Task: estimate the DFT-r2SCAN result for trigonal CV2 in P-3m1, no. 164 (shear strain of +3.6% between the [0001] and [1-100] directions) (remark: without LO-TO splitting).
Answer: highest zone-center phonon 690 cm⁻¹

Q: What does r2SCAN+D3(BJ) give for trigonal Sr2OsO6 in P-3, no. 147 (remark: without LO-TO splitting)?
A: The highest zone-center phonon is 827 cm⁻¹.

Task: estimate the DFT-PBEsol result for tetragonal NaCd2GaSe4 in I-4, no. 82 (remark: doubtful).
Answer: static dielectric constant 10.0

Task: estimate the HSE06+D3 result for YHSe2 in Pmn21.
Answer: calculated band gap 2.57 eV

Q: What does DFT-HSE06 give for Cs2MoO2S2 in C2/c?
A: The calculated smallest direct gap is 3.340 eV.

Task: estimate the vdW-DF-C09 result for orthorhombic ordered K0.25Rb0.75ClF in Amm2, no. 38 (shear strain of +5.4% between the [001] and [100] directions).
Answer: calculated smallest direct gap 2.756 eV

Task: estimate the DFT-PBEsol result for monoclinic K6F4BrCl in C2/m, no. 12.
Answer: static dielectric constant 6.5

Q: What does DFT-r2SCAN give for hexagonal CuScSn in P6_3mc, no. 186?
A: The density of states within about 0.2 eV of the Fermi level is 0.168 states/eV per atom.